First-principles data

P-3m1 HfTe2(0001) deposited on R-3 ZnTiO3(0001) by r2SCAN+rVV10 => shortest distance across 2.89 Å, interface dipole -0.569 eV
MoNi9Ga2 (P4/mmm, tetragonal) by DFT (r2SCAN) => net magnetic moment 0.00 μB per atom
PtSSe on WTeSe by HSE06 with r2SCAN's spin-orbit shift => calculated lower sheet's gap 1.49 eV, calculated upper sheet's gap 2.11 eV
P6_3/mmc Cr2AlC(0001) deposited on P6_3/mmc CaIn2P2(0001) by r2SCAN+rVV10 (remark: this method failed a lab check: work of separation) => work of separation 2.66 J/m²
Zr5Ti3N8 (R-3m, rhombohedral) by DFT (r2SCAN) => formation energy -1.89 eV per atom
F-43m BN(100) deposited on Pbca HfO2(010) by r2SCAN+rVV10 => work of separation 4.90 J/m², shortest distance across 1.55 Å, interface dipole 4.66 eV
In(101)/single-layer WS2 junction by r2SCAN+rVV10 => unrelaxed work of separation 0.402 J/m², spacing 3.26 Å, work function of the contact 3.92 eV, change of vacuum level on adding the sheet 0.238 eV
AlAs1−xSbx (x = 0.0625)/In0.0625Al0.3125Ga0.625As heterostructure, (001) orientation, at the in-plane lattice constant of AlAs0.9375Sb0.0625 by HSE06 + spin-orbit coupling => electron barrier from the first layer into the second 0.0175 eV, hole barrier from the first layer into the second -0.283 eV, calculated first layer's gap 1.86 eV, calculated second layer's gap 1.59 eV
Ti7Al (P-6m2) by DFT (r2SCAN) => formation energy -0.11 eV per atom
AlGaAs2(001)/TiSi interface by DFT (r2SCAN) => interface energy 0.811 J/m²
Si(111)/RuAl interface by DFT (r2SCAN) => interface energy 0.263 J/m²
R-3 CrBr3(0001) on Fm-3m Cs2GeF6(111) by r2SCAN+rVV10 with HSE06 band edges => valence offset (film less substrate) 2.28 eV, conduction offset (film less substrate) -3.51 eV
P2_1/c Mg3P2O8(011) deposited on P4mm BaTiO3(210) by r2SCAN+rVV10 => work of separation 0.908 J/m², shortest distance across 1.93 Å, interface dipole 1.57 eV
Fm-3m ScS(100) on P4/nmm ThOTe(001) by r2SCAN+rVV10 (remark: this method failed a lab check: work of separation) => work of separation 0.559 J/m²
P-6m2 TaN(10-10) deposited on Im-3m W(110), coincidence cell 4 by r2SCAN+rVV10 => work of separation 3.63 J/m², shortest distance across 2.01 Å, contact potential 0.442 eV
F-43m GaP(111)B on P6_3mc CdBr2(0001) [4H polytype] by r2SCAN+rVV10 with HSE06 band edges => valence offset (film less substrate) 3.22 eV, conduction offset (film less substrate) 1.55 eV
P-6m2 NbN(10-10) deposited on Fm-3m MgSe(100) by r2SCAN+rVV10 => shortest distance across 2.60 Å, interface dipole 0.323 eV
Pd(001) on Nb2O5(100) (B-type pentoxide structure) by r2SCAN+rVV10 with HSE06 band edges => electron barrier 0.600 eV
interface between Zr3Ir and a-HfO2 by r2SCAN with HSE06 band edges (remark: a learned potential made the glass; doubtful) => hole barrier 4.35 eV
Fm-3m CaO(100) on Pna21 BeSiN2(010) by r2SCAN+rVV10 => work of separation 2.45 J/m², shortest distance across 1.76 Å, interface dipole -3.87 eV
Fe(110)/MoN(10−10) (δ-MoN structure) interface by r2SCAN+rVV10 => work of separation 3.57 J/m², work of adhesion (at most twice the metal's surface energy) 3.57 J/m², contact angle 75.1 degrees, spacing 1.64 Å
Fm-3m Ir2P(100) deposited on Fm-3m Cu(100), coincidence cell 2 by r2SCAN+rVV10 => work of separation 4.42 J/m², shortest distance across 2.54 Å, contact potential 0.533 eV
P6_3/mmc K3P(0001) deposited on P4/mmm K2PtCl4(001) by r2SCAN+rVV10 => work of separation 0.592 J/m², shortest distance across 2.92 Å, interface dipole 0.351 eV
I-42m Cu2CdSnS4(001) deposited on F-43m GaAs(100) by r2SCAN+rVV10 => work of separation 1.21 J/m², shortest distance across 2.34 Å, interface dipole -0.451 eV
Cmc2_1 Si2N2O(110) on R-3c Ga2O3(01-12) by r2SCAN+rVV10 with HSE06 band edges => valence offset (film less substrate) 1.02 eV, conduction offset (film less substrate) 3.04 eV
NiAl(110)/CaTiO3(001) (orthorhombic perovskite structure) interface by r2SCAN+rVV10 with HSE06 band edges => electron barrier 0.0341 eV
Fm-3m YP(100) deposited on F-43m BeSe(100), coincidence cell 2 by r2SCAN+rVV10 (remark: this method failed a lab check: work of separation) => work of separation 0.835 J/m²
Pm-3m TmTl(110) on Pna21 MgGeN2(010) by r2SCAN+rVV10 => shortest distance across 2.08 Å, interface dipole -0.485 eV
InxGa1−xAs (x = 0.125)/AlxGa1−xAs (x = 0.0625) heterostructure, (001) orientation, at the in-plane lattice constant of GaAs by HSE06 + spin-orbit coupling => electron barrier from the first layer into the second 0.185 eV, hole barrier from the first layer into the second 0.0990 eV, calculated first layer's gap 1.09 eV, calculated second layer's gap 1.37 eV
Im-3m Fe(111)/P6_3/mmc InSe(0001) interface by r2SCAN+rVV10 with HSE06 band edges (remark: this method failed a lab check: a barrier's change between two metals on one substrate) => electron barrier 0.118 eV, hole barrier 1.00 eV
P-4m2 Ga2AsP(112) [zincblende (110)] on F-43m TmNiSb(110) by r2SCAN+rVV10 with HSE06 band edges (remark: 4f levels left out) => valence offset (film less substrate) -0.436 eV, conduction offset (film less substrate) 0.941 eV
ZrSi on CdS(0001) by r2SCAN with HSE06 band edges (remark: this method failed a lab check: a barrier's change between two contacts on one III–V crystal; this method failed a lab check: a barrier's change between two nitrides or other such compounds on Si or Ge) => electron barrier -0.0462 eV, hole barrier 2.21 eV